Within BEEF-vdW, the (11-20) surface of LuBiO3 (R3c) (8.8 Å film) is found to have an electron affinity of 3.55 eV.
Within MS-PBEl, Pd6TeS5 (R32) (remark: doubtful: it includes the strain energy of another functional's geometry) is found to have an energy of formation of -0.10 eV per atom.
Within r2SCAN meta-GGA, monoclinic AlIn₇P₂Sb₆ (#6) is found to have a density of 5.262 g/cm³, a mean distance to the nearest neighbour of 2.702 Å, a lattice constant a of 7.768 Å, a lattice constant b of 4.482 Å, a lattice constant c of 14.94 Å and a β of the conventional cell of 99.96 °.
the monoclinic TaIrO₄(100) surface (#12) (11.9 Å film) was studied in MACE-MPA-0 (machine-learned potential), where its surface energy equals 1.23 J/m².
the trigonal Fr₂ThI₆(0001) surface (#164) (13.7 Å film) was studied in HSE06 hybrid DFT, where its electron affinity equals 2.34 eV.
A neutral Zn vacancy in Zn2TiO4 (Fd-3m) (28-atom cell, from the pure elements) was studied in PET-OMat-S (machine-learned potential), where its defect formation energy equals 5.10 eV.
A neutral S vacancy defect (Vac_S) (next to 3 Pb) in trigonal PbSnS₂ (#156) (36-atom cell, from the pure elements) was studied in DFT-LDA, where its defect formation energy equals 1.98 eV.
A sheet of Sb6S4Te5 (C2/m) (2 layers) was studied in rVV10, where its ionization potential equals 5.37 eV.
orthorhombic ordered Ta₀.₅Nb₁.₅Ru (#38) was studied in optB86b-vdW, where its energy of formation equals -0.19 eV per atom.
Within HSE06 hybrid DFT, the monoclinic Cu₅Ge(100) surface (#12) (11.4 Å film) is found to have a work function of 4.02 eV.
Within HISS, a film with its surfaces parallel to the (010) planes of MgOsO₄ (about 13 Å thick ({110} on the underlying tetragonal axes), with Se for the outermost O) (remark: doubtful: the k-mesh, or the interpolation on it, may be too coarse) is found to have a net moment of 0.14 μB per atom.
the tetragonal Cu₂AlBSe₄(100) surface (#82) (10.8 Å film) was studied in r2SCAN meta-GGA, where its ionization potential equals 5.66 eV.
The (100) surface of Mn4GaAl (Cmmm) (7.8 Å film) was studied in HISS (remark: doubtful), where its work function equals 4.47 eV.
the tetragonal LuPb₂(101) surface (#139) (10.9 Å film) was studied in DFT (PBEsol), where its work function equals 3.79 eV.
Within HSE06 hybrid DFT, tetragonal K₂YScTe₈ (#89) is found to have a calculated band gap of 0.43 eV.
Within HSE06 hybrid DFT, the (11-20) surface of InSbO3 (R3m) (11.9 Å film) (remark: doubtful: the cells may differ in a second way, such as a distortion that only some of them made, so their differences needn't come from the stated change) is found to have an ionization potential of 7.49 eV.
Within BEEF-vdW, a neutral Ga vacancy defect (Vac_Ga) in orthorhombic CsGaBr₄ (#62) (24-atom cell) is found to have a net spin moment of the cell of 1.002 μB and a largest spin moment on one atom of 0.373 μB.
Within HSE06 hybrid DFT, the cubic WCr(110) surface (#221) (8.5 Å film) is found to have a calculated band gap of 0.00 eV.
Within HSE06 hybrid DFT, N substituting for C (site 1 of 3) in GeSi12C3 (Cm) (1 in 6) (remark: doubtful: the cells may differ in a second way, such as a distortion that only some of them made, so their differences needn't come from the stated change) is found to have a density of states within about 0.4 eV of the Fermi level of 0.069 states/eV per atom.
Within DFT-LDA, Ge at the S position (Ge_S) (site 1 of 2) in 4H-ZnS (#186) (1 in 16) (remark: doubtful: it includes the strain energy of another functional's geometry) is found to have a substitution energy of 4.42 eV.
pyrite-type PdSe₂ was studied in DFT (PBEsol), where its energy of formation equals -0.30 eV per atom.
the cubic La₂NiGa₆(311) surface (#225) (10.6 Å film) was studied in SOGGA, where its work function equals 3.67 eV.
monoclinic TiNbCoSi₂ (#12) was studied in r2SCAN+rVV10, where its volume equals 13.8 Å³ per atom.
A neutral Nb antisite on the Ge site (Nb_Ge) in hexagonal Ti₃Nb₂Ge₃ (#193) (32-atom cell) was studied in r2SCAN meta-GGA, where its density of states within about 0.4 eV of the Fermi level equals 0.700 states/eV per atom.